Calculated properties

Formula, Symmetry, System, Theory, Remark, Result
Me-amd-covered Co/Si-terminated CoSi(100), -, "1.17 nm² cell, Me-amd: N,N'-dimethylacetamidinate", rev-vdW-DF2, "at best metastable in rev-vdW-DF2; a forced packing, past saturation", WF at 5.1 per nm² 3.03 eV; mean Bader charge per adsorbate at 5.1 per nm² -0.63 e
gaseous dimanganese decacarbonyl (Mn2(CO)10), -, "Mn atom (bonded to 5 C and Mn; one of 2 alike), isolated molecule", RPBE ΔSCF on r2SCAN+rVV10 geometries, "its lab check passed, but lacked some of these elements; its calibration, in a metal, may not carry over; less sure for a transition metal in a compound", manganese 2p3/2 ionisation energy referred to the vacuum level and calibrated against one measured line 646.82 eV
cubic titanium carbide (TiC), Fm-3m, "Au in solid solution, rich limits set by the pure elements or spontaneous vacancies, ignoring other compounds", PBEsol on r2SCAN geometries, not checked against measurements, "equilibrium activation energy for diffusion by the interstitial mechanism, relative to its most stable site (Ti-rich limit) 7.66 eV; equilibrium activation energy for diffusion by the interstitial mechanism, relative to its most stable site (C-rich limit) 7.00 eV"
reaction CuCl* + SiH3* → Cu* + SiH3Cl* on Cu(111), -, -, r2SCAN+rVV10//rev-vdW-DF2, "the same calculation in rev-vdW-DF2 missed its lab check; the saddle is only one stage's, and another may be higher; DFT didn't follow the whole path", E_a relative to separately adsorbed reactants 0.67 eV
the gas-phase reaction SiCl3(OSiH3) → SiCl3 + OSiH3, -, -, a collision-limit estimate on r2SCAN-D4//PBE0-D3(BJ), not checked against measurements, "log10(k∞,max/s⁻¹) at 200 °C -39.2; log10(k∞,max/s⁻¹) at 300 °C -29.1; log10(k∞,max/s⁻¹) at 400 °C -21.9"
gas-phase dissociation MoCl3(NCMe)2 → MoCl3(NCMe) + MeCN, -, NCMe: acetonitrile, B2GP-PLYP-D3(BJ)//ωB97X-D3(BJ), not checked against measurements, D_0 1.14 eV
silver in place of an titanium atom in amorphous TiN, -, mean over sites, r2SCAN, not checked against measurements; a learned potential made the glass; only 1 site gave a value; sites were chosen for an easy hop of the host's atom, migration barrier into a neighboring Ti vacancy 0.57 eV; excess activation energy of vacancy-mediated hopping over Ti's own (hop barrier difference less vacancy binding) -0.21 eV
H-terminated 4H-SiC(0001) (one H per surface Si atom), -, "etch step (*C)3SiH + CF3(g) → (*C)3Si• + CHF3(g) (CF3• taking H), 0.98 nm² cell", transition-state theory on rev-vdW-DF2//r2SCAN+rVV10, r2SCAN+rVV10 missed its lab check on barriers; on the hexagonally stacked one of this polytype's two terraces; semilocal DFT tends to lower or remove radicals' barriers, log10(r/s⁻¹) for barrier crossing per vacant site from the gas at 1 Torr and 250 °C 3.9; log10(r/s⁻¹) for barrier crossing per vacant site from the gas at 1 Torr and 600 °C 3.6
solid W(dmamp)2(NtBu)2, -, "molecular crystal, space group P-1, 2 formula units per primitive cell", rev-vdW-DF2, "this method missed its lab check on differences between like compounds; probably too high, as the crystal has no thermal expansion or disorder", entropy change from crystal to vapour at 298 K and a pressure of 1 bar 254 J/(mol K)
zinc-blende SiGe, -, "Cd(Si) defect, an ordered alloy, net spin 2 μB at charge 0 and 1 μB at charge -1", DD-r2SCAN, the spin is unsure, ΔQ in the one-dimensional configuration coordinate diagram (0/-1) 1.68 amu^½ Å; peak atomic displacement for the 0/-1 charge-state pair 0.07 Å
monoclinic hafnium zirconium oxide (HfZrO4), P21, "P(i) defect, an ordered alloy, with the pure elements as reservoirs", HSE06, a lower state may be missing; an unsure finite-size correction; not checked against measurements, formation energy in the +5 charge state with the Fermi level at the valence band maximum -10.07 eV
the gas-phase reaction InEt3 + HF → InEt2F + C2H6, -, -, PBE0-D3(BJ), not checked against measurements, enthalpy change of the reaction at 298 K -121.4 kJ/mol; ΔS of reaction at T = 298 K and p = 1 bar 7 J/(mol K)
adsorbed BBr on Mo(110), -, -, rev-vdW-DF2, -, minimum adsorbate–surface B–Mo distance 2.10 Å; minimum adsorbate–surface Br–Mo distance 2.83 Å; r(B–Br) within the adsorbate 1.99 Å
Rb + Cs system (two neutral atoms in free space), -, "lowest electronic state found, spin-unrestricted", scalar-relativistic r2SCAN, -, spin-squared expectation value ⟨S²⟩ at 3.75 Å 0.14
orthorhombic hafnium oxide (HfO2), Pca21, "Cr(i) diffusion, path: the lowest for long-range travel along one line, charge +3", HSE06, not checked against measurements, activation energy for migration 3.57 eV; migration volume ΔV_m = ∂E_m/∂P -3.9 Å³
Pca2₁ Hf0.5Zr0.5O2 with 6.25% Ge on the cation sites, -, "(111) film at -1% biaxial strain, one quasi-random Hf15Zr15Ge2O64 cell, uniform polarization reversal with the polar and spacer layers swapping roles", LDA, not checked against measurements, "ferroelectric switching barrier 29.6 meV per formula unit; energy of the switched state referenced to the as-built state, dopants staying on the same sites -0.1 meV per formula unit; spontaneous polarization P_s (half the switched charge along c) 51.1 μC/cm2"
O interstitial in amorphous In-Ga-Zn-O (In:Ga:Zn = 3:1:2), -, "at a site where it rests at charge 0 as a peroxide ion, with O bonded to Zn at 2.16 Å, In at 2.21 Å, In at 2.40 Å, and O bonded to In at 2.12 Å, In at 2.25 Å", HISS, "a learned potential made the glass; not checked against measurements, and a related check on crystals missed; one site in one model; includes a lasting rearrangement of the glass", charge-state transition level (2−/0) under the CBM 1.35 eV; charge-state transition level (2−/0) referenced to the VBM 1.83 eV
P21/c monoclinic phase of HfO2 with Sn dopants occupying 18.8% of cation sites, -, "stress-free, one quasi-random Hf26Sn6O64 cell", HSE06, -, "tr(ε^S)/3 (static, relative) 17.8; smallest eigenvalue of the static ε_r tensor at zero strain change 14.2; intermediate principal value of the clamped static dielectric tensor 18.1; largest principal low-frequency dielectric constant, clamped (fixed strain) 21.0"
the gas-phase dissociation SiF2I2 → SiFI2 + F, -, -, r2SCAN-D4//ωB97X-D3(BJ), not checked against measurements, D_0 6.28 eV
amorphous indium gallium oxide with an atomic In:Ga ratio of 1:2, -, "O atom (bonded to 3 Ga; 2.92 Å from the defect) (the higher in shift of 2 such) at an O vacancy holding two H (charge +2; as one H on metal and a hydroxyl; the missing O was bonded to 1 In and 2 Ga; nearest metals Ga at 1.8 Å, In at 2.1 Å, Ga at 2.2 Å, In at 3.3 Å and Ga at 3.6 Å)", r2SCAN, "not checked against measurements; a learned potential made the glass; the structure isn't a minimum in HSE06; without the cell's charged background, about 0.2 eV higher per unit of positive charge; with the core hole its sign may differ", "initial-state chemical shift of the O 1s binding energy from its mean in the defect-free film 0.52 eV; O 1s binding energy shift without final-state effects, relative to the same atom in the absence of the defect 0.14 eV"
gaseous BBr3(SMe2), -, name: tribromo(dimethyl sulfide)boron, ωB97X-D3(BJ), -, distance between the central B atom and a coordinating Br atom 1.982 Å; distance between the boron and sulfur atoms 1.957 Å; θ_Br-B-Br 113 deg; θ_min(Br–B–S) 103 deg; largest ∠Br–B–S 110 deg
gaseous CF2I2, -, name: difluorodiiodomethane, binary-encounter-Bethe (BEB) theory on Hartree-Fock orbitals with an ωB97M-V threshold, not checked against measurements, ⟨σ_ion v⟩ for Maxwellian electrons at kT_e = 2 eV 4.7e-16 m³/s; ⟨σ_ion v⟩ for Maxwellian electrons at kT_e = 3 eV 3.6e-15 m³/s; ⟨σ_ion v⟩ for Maxwellian electrons at kT_e = 5 eV 2.1e-14 m³/s; ⟨σ_ion v⟩ for Maxwellian electrons at kT_e = 10 eV 9.9e-14 m³/s
amorphous gallium zinc oxide with an atomic Ga:Zn ratio of 1:5, -, "O atom (neighbours Zn at 1.89 Å (which has 3 O), Ga at 1.89 Å (3 O), Zn at 2.08 Å (4 O), Zn at 2.10 Å (4 O); 2.57 Å from the defect) at an O vacancy (charge +1; the missing O was bonded to 1 Ga and 2 Zn; nearest metals Ga at 1.8 Å, Zn at 1.9 Å, Zn at 2.6 Å, Zn at 2.8 Å and Zn at 2.9 Å)", LAK on r2SCAN geometries, a learned potential made the glass; this form is never the stable one in HSE06, s-orbital spin population in the atom's PAW sphere 0.007 electrons; on-site p spin magnetisation within the PAW radius 0.051 electrons
La-substituted polar orthorhombic Hf0.5Zr0.5O2 with La on 6.25% of cation sites and 1.56% of the O sites vacant to compensate it, -, "(001) film at 0% biaxial strain, one quasi-random Hf15Zr15La2O63 cell, uniform polarization reversal with oxygen crossing the cation planes, through Pbcm", r2SCAN, the same calculation in r2SCAN+rVV10 missed its lab check; real films switch at far lower fields, "intrinsic E_c from the steepest slope of the path (forward) 17.1 MV/cm; intrinsic coercive field from the maximum slope of the switching path, backward 16.7 MV/cm"